Calculated properties

F_{O} in antiperovskite lithium oxychloride (1 out of 8) was studied in SevenNet-0 (machine-learned potential), where its substitution energy equals -1.52 eV.
Within MACE-MPA-0 (machine-learned potential), Hf_{Zr} in a sheet of zirconium diselenide (ZrSe2) (1 out of 12) is found to have a substitution energy of 0.14 eV.
Si_{Al} in 2H-silver aluminate (1 out of 8) was studied in MACE-MPA-0 (machine-learned potential), where its substitution energy equals 1.12 eV.
Se_{F} (site 3 of 3) in Ba2HF3 (R3m) (1 out of 12) was studied in SevenNet-l3i5 (machine-learned potential), where its substitution energy equals 5.24 eV.
Ga_{Si} (site 1 of 4) in silica (SiO2) (P1) (1 out of 8) was studied in r2SCAN meta-GGA (remark: doubtful: it includes the strain energy of another functional's geometry), where its substitution energy equals 6.04 eV.
Se_{N} (next to 3 Hf and 3 Zr) in Hf2Zr2CN3 (R3m) (1 out of 12) was studied in MACE-MPA-0 (machine-learned potential), where its substitution energy equals 3.98 eV.
Within PBE+rVV10L, Al_{Si} (site 2 of 4) in Ir2PtNiSi4 (Pm) (1 out of 16) (remark: doubtful: it includes the strain energy of another functional's geometry) is found to have a substitution energy of 0.00 eV.
Within DFT (PBE), Pd_{Ti} in hafnium titanate (HfTiO4) (I-4m2) (1 out of 5) (remark: doubtful: it includes the strain energy of another functional's geometry) is found to have a substitution energy of 9.05 eV.
Cl_{S} (site 2 of 3) in HfSnS3Se (P3m1) (1 out of 12) was studied in optB88-vdW (remark: doubtful: it includes the strain energy of another functional's geometry), where its substitution energy equals 0.04 eV.
Within PET-OMat-S+D3(BJ) (machine-learned potential), Sb_{Se} (site 3 of 3) in Mo2Se3Te (P3m1) (doped at 1 in 12, biaxially strained by -1.5% in the (0001) plane) is found to have a substitution energy of 1.53 eV.
Within r2SCAN meta-GGA, Al substituting for Mo in 2H-MoS2 (P63/mmc) (1 in 8) (remark: doubtful: it includes the strain energy of another functional's geometry) is found to have a substitution energy of 3.20 eV.
Within r2SCAN meta-GGA, Cu_{Ni} in CoNiSi4 (P4/mmm) (1 out of 4) is found to have a substitution energy of 1.72 eV.
Within r2SCAN meta-GGA, a substitutional K impurity at the Rb site in RbCdScN$_2$ (Pmm2) (1 in every 6 substituted) is found to have a substitution energy of 0.00 eV.
Within r²SCAN+SOC, Ti_{Hf} in HfMoCN (P3m1) (1 out of 9) (remark: doubtful: it includes the strain energy of another functional's geometry) is found to have a substitution energy of -0.26 eV.
Within r²SCAN+D3(BJ), P_{S} in Mo2SSe3 (P3m1) (1 out of 4) is found to have a substitution energy of 1.67 eV.
Within DFT (PBE), Pb substituting for Ge in IrPdGe (P4/nmm) (1 in 8) is found to have a substitution energy of 1.56 eV.
Nb_{Ti} (next to 2 Ag, 4 Cu and 8 Ti) in Ti2AgCu (P4mm) (1 out of 16) was studied in SevenNet-l3i5 (machine-learned potential), where its substitution energy equals 0.36 eV.
Within AM05, Pb_{Sb} (site 1 of 2) in GeSb2S4 (R3m) (1 out of 8) (remark: doubtful: it includes the strain energy of another functional's geometry) is found to have a substitution energy of -0.44 eV.
Ga substituting for Si (next to 2 Ni, 1 Pd and 4 Pt) in Pt3Pd2Ni3Si4 (Pm) (1 in 8) was studied in PET-OMAD-S (machine-learned potential), where its substitution energy equals 0.57 eV.
Within DFT (PBE), S_{N} in TaNbN (P4/nmm) (1 out of 8) (remark: doubtful: it includes the strain energy of another functional's geometry) is found to have a substitution energy of 2.16 eV.
Pb substituting for Ge in ThNi2Ge2 (I4/mmm) (under +0.75% of biaxial strain in the (001) plane (on the ordered crystal's own axes), 1 in 10) was studied in PET-OMat-S (machine-learned potential), where its substitution energy equals 1.48 eV.
Within DFT (PBE), N_{O} (next to 1 Ga) in ZnTlGaO4 (R3m) (1 out of 16) is found to have a substitution energy of 4.48 eV.
Within DFT (PBEsol), Al substituting for Si in SiGe (P3m1) (1 in 18) (remark: doubtful: it includes the strain energy of another functional's geometry) is found to have a substitution energy of 0.40 eV.
Sb substituting for Mg (next to 3 S and 1 Se) in Mg2SSe (R3m) (1 in 14) was studied in MACE-MPA-0 (machine-learned potential), where its substitution energy equals 3.52 eV.